Calculated properties

Crystal	Symmetry	Method	Result
Ni2InGaO5	#14	r2SCAN+U	maximum magnetic moment on an individual atom 1.68 μB; volume magnetization μ0M 0.00 T; energy gain of the FM state over the most stable alternative spin configuration -40 meV per magnetic atom
C2NF3	#62	DD-r2SCANH	difference between the lowest direct and fundamental band gaps (E_dir − Eg) in DD-r2SCANH 0.00 eV